Calculated properties

| Crystal | Symmetry | System | Method | Remark | Result |
|---|---|---|---|---|---|
| Ge2Ni2Zr (100) surface | I4/mmm | 5.7-Å-thick slab | BEEF-vdW | - | density of states within about 0.2 eV of the Fermi level 0.770 states/eV per atom |
| CaScBi2 | R-3m | - | hybrid DFT (HSE06) | - | density of states within about 0.2 eV of the Fermi level 0.400 states/eV per atom; mean Fermi velocity 5.535 10⁵ m/s |
| NbSe4Sn | C2/m | - | DFT (r2SCAN) | - | density of states within about 0.2 eV of the Fermi level 0.411 states/eV per atom |
| ordered Ag3In0.5Al0.5 (11-20) surface | R-3 | 11.5-Å-thick slab | hybrid DFT (HSE06) | - | density of states within about 0.2 eV of the Fermi level 0.230 states/eV per atom |
| InLaRh | P-62m | - | DFT (r2SCAN) | - | density of states within about 0.2 eV of the Fermi level 0.710 states/eV per atom |
| Ni2PtSi4 | R-3m | - | DFT (LDA) | - | density of states within about 0.2 eV of the Fermi level 0.272 states/eV per atom |
| MoRu3Si2 (110) surface | P4/mmm | 8.1-Å-thick slab | MS1 | - | density of states within about 0.2 eV of the Fermi level 0.489 states/eV per atom |
| AsPdRh (100) surface | P4/nmm | 9.6-Å-thick slab | DFT-PBEsol | - | density of states within about 0.2 eV of the Fermi level 0.488 states/eV per atom |
| AgCa5Pd4 | P4/mmm | - | HISS | - | density of states within about 0.2 eV of the Fermi level 0.281 states/eV per atom |
| Ti4W | P2_1/m | - | DFT-PBEsol | - | density of states within about 0.2 eV of the Fermi level 1.560 states/eV per atom; shear modulus (Hill average) 30.81 GPa; Young's modulus (Hill average) 86.01 GPa; Poisson's ratio (Hill average) 0.396; longitudinal speed of sound in a polycrystal 4.826 km/s; transverse speed of sound in a polycrystal 2.004 km/s |
| Pt2PdSi4 | R-3m | (11-20) surface, 9.6 Å film | hybrid DFT (HSE06) | - | density of states within about 0.2 eV of the Fermi level 0.230 states/eV per atom |
| In7Pd2Sc (100) surface | I4/mmm | 9.0-Å-thick slab | hybrid DFT (HSE06) | doubtful | density of states within about 0.2 eV of the Fermi level 0.482 states/eV per atom |
| Cu2Ti3 | I4/mmm | - | hybrid DFT (HSE06) | - | density of states within about 0.2 eV of the Fermi level 0.769 states/eV per atom |
| CaCu4Mg2 (100) surface | I4/mmm | 16.4-Å-thick slab | SG4 | - | density of states within about 0.2 eV of the Fermi level 0.396 states/eV per atom |
| Co2P2Zr | P-3m1 | - | DFT (LDA) | - | density of states within about 0.2 eV of the Fermi level 0.845 states/eV per atom |
| AlAu2Zr | Fm-3m | - | DFT (LDA) | doubtful | density of states within about 0.2 eV of the Fermi level 0.352 states/eV per atom |
| Ni2SnY2 | Immm | - | HSE12 | - | density of states within about 0.2 eV of the Fermi level 0.368 states/eV per atom |
| Al4Fe7Ga (10-10) surface | P-3m1 | 10.5-Å-thick slab | mBEEF | - | density of states within about 0.2 eV of the Fermi level 0.567 states/eV per atom; spin polarisation near the Fermi level -23.84 %; largest spin moment on one atom 2.825 μB |
| Ir3Mn (111) surface | Pm-3m | 4.4-Å-thick slab | DFT-PBEsol | - | density of states within about 0.2 eV of the Fermi level 1.306 states/eV per atom; spin polarisation near the Fermi level 31.48 %; largest spin moment on one atom 3.047 μB |
| Bi3Ca2In2 | - | film with its surfaces parallel to the (001) planes, thickness ≈ 10 Å, indexed as {0001} in the underlying hexagonal cell, Ga substituted for the outermost In | DFT (LDA) | - | density of states within about 0.2 eV of the Fermi level 0.519 states/eV per atom |
| AuPd6Zn2 (010) surface | Fmmm | 10.9-Å-thick slab | hybrid DFT (HSE06) | - | density of states within about 0.2 eV of the Fermi level 0.343 states/eV per atom |
| Mo3Nb2Ta (110) surface | Amm2 | 7.8-Å-thick slab | r2SCAN+SOC | - | density of states within about 0.2 eV of the Fermi level 0.837 states/eV per atom |
| Sr2RuGa3 | P63/mmc | (10-10) surface, 14.9 Å film | BEEF-vdW | - | density of states within about 0.2 eV of the Fermi level 0.624 states/eV per atom |
| Sc3PdO | - | (100) film, about 9 Å thick (on the ordered crystal's own axes), with In for the outermost Sc | hybrid DFT (HSE06) | - | density of states within about 0.2 eV of the Fermi level 0.540 states/eV per atom |
| Mg4ScRh5 | P4/mmm | (110) surface, 6.6 Å film | DFT (r2SCAN) | - | density of states within about 0.2 eV of the Fermi level 0.764 states/eV per atom |
| BaRuIrGe2 | I-4m2 | (100) surface, 4.3 Å film | vdW-DF2 | doubtful | density of states within about 0.2 eV of the Fermi level 0.854 states/eV per atom |
| Mo4Nb3W2 | P-3m1 | - | hybrid DFT (HSE06) | doubtful | density of states within about 0.2 eV of the Fermi level 0.450 states/eV per atom |
| GeIrMg | P4/nmm | - | BLYP | - | density of states within about 0.2 eV of the Fermi level 0.420 states/eV per atom |
| CaCu4Ni2 (101) surface | I4/mmm | 11.3-Å-thick slab | HISS | - | density of states within about 0.2 eV of the Fermi level 0.241 states/eV per atom |
| V2O3 | C2/m | (100) surface, 9.9 Å film | DFT (LDA) | - | density of states within about 0.2 eV of the Fermi level 0.531 states/eV per atom |
| rocksalt SbU (001) surface | - | 18.3-Å-thick slab | DFT (r2SCAN) | doubtful: the cell isn't fully relaxed | density of states within about 0.2 eV of the Fermi level 1.161 states/eV per atom; spin polarisation near the Fermi level 86.71 %; largest spin moment on one atom 2.696 μB |
| HfIrMnRh | F-43m | - | DFT (LDA) | - | density of states within about 0.2 eV of the Fermi level 0.353 states/eV per atom; mean Fermi velocity 3.864 10⁵ m/s; spin polarisation near the Fermi level -43.51 %; largest spin moment on one atom 3.695 μB |